First-principles data

formula, system, theory, result
intermediate complex in the ligand exchange WF₆ + TiCl₄ → WClF₅ + TiCl₃F in the gas phase, "S = 0, new bonds formed and old bonds not yet broken", ωB97X-D3(BJ), W-F bond length (bond that breaks during the reaction) 2.04 angstrom; MBO of the W–F bond that breaks in the reaction 0.52; Ti-Cl bond length (bond that breaks during the reaction) 2.36 angstrom; MBO of the Ti–Cl bond that breaks in the reaction 0.71; W-Cl bond distance (bond that forms during the reaction) 2.60 angstrom; Mayer bond order of the new W–Cl bond made by the reaction 0.50
gaseous WF6(OH2), -, PBE0-D3(BJ), W-F internuclear separation (center-ligand) 1.834 angstrom; W-O internuclear separation (center-ligand) 3.727 angstrom; intrinsic atomic orbital partial charge on the central tungsten 2.49 e; net Bader charge on the W center 3.57 e